Computed values

Bi4V2O11 in P21/c | r²SCAN | effective hole mass 9° away from the [10−1] direction 3.9 m_0 | m* of holes at 20° from the normal to (001) 7.1 m_0 | hole effective mass along the b axis 23 m_0
Ag2Au5Al3 in C2/c | r²SCAN | average Bader charge of Ag 0.07 e | average Bader charge of Au -1.12 e | average Bader charge of Al 1.82 e